Q: What does HSE06 give for Ag2 Al1 Ge1 Sr1 [No. 5]?
A: The average DOS within approximately ±0.4 eV of the Fermi level is 0.322 states/eV per atom.

Task: estimate the r2SCAN result for Ga1 Hf1 Ni2 [No. 71].
Answer: average DOS within approximately ±0.4 eV of the Fermi level 0.623 states/eV per atom and Γ-point frequency of the computational cell's topmost phonon branch 205.2 cm⁻¹